Calculations on a surface Si atom (bonded to 2 Si and 4 Ti, and to Si of the adsorbate; 0.1 Å above the adsorbate-free surface's top heavy atom) beside reacted SiMe3F (split into C3H9Si (on Si and Ti) and F (on Ti)) on bare C54-phase TiSi2(001) (adsorbed at an areal density of 0.64/nm²) with r²SCAN on r²SCAN+rVV10 geometries (remark: the thin slab distorts; the surface is metastable, as it has a lower form; other products may be lower) yield a Bader charge of Si (ground state) of -0.47 e and a Bader charge of Si (with the core hole, counting its charge) of -1.31 e.

Calculations on (001) cleavage through a layer of substitutional Si on Mo sites in moly disilicide in I4/mmm, #139 (C11b structure, 2.44 Si per nm² or 1 per 4 primitive cells of the plane, neutral cell, cut between atomic planes 1.33 Å apart, with Si outermost on both sides, with Si on the relaxed surface after cleaving) with r2SCAN yield a Bader charge of Si of -0.17 e, a shortest Si-Si distance of 2.438 Å and a height of Si above the outermost host atom of -1.52 Å.